DFT results

formula & symmetry & theory & remark & result \\
\hline
Fe2P-type Pd$_2$Ge & - & r²SCAN & - & second-highest principal plasma energy divided by the highest 0.83; solar-weighted absorptance of a planar surface 43 %; luminous transmittance in daylight (10 nm film) 18 %; Q$_{LSP}$ (−ε′/ε″) at 633 nm 0.00; R at 633 nm 54 %; reflectance contrast between polarisations at 633 nm 0 points \\
Zr3AlN & Cmcm & r²SCAN & - & second-highest principal plasma energy divided by the highest 0.58; solar-weighted absorptance of a planar surface 48 %; luminous transmittance in daylight (10 nm film) 26 %; Q$_{LSP}$ (−ε′/ε″) at 800 nm 0.00; R at 800 nm 51 %; reflectance contrast between polarisations at 800 nm 0 points \\
In$_2$Au$_3$Lu & P-3m1 & r²SCAN & - & second-highest principal plasma energy divided by the highest 0.93; solar-weighted absorptance of a planar surface 24 %; luminous transmittance in daylight (10 nm film) 20 %; Q$_{LSP}$ (−ε′/ε″) at 633 nm 0.84; R at 633 nm 74 %; reflectance contrast between polarisations at 633 nm 6 points \\
hexagonal GST & P-3m1 & r2SCAN+D4 & only rough, in a semimetal & second-highest principal plasma energy divided by the highest 1 \\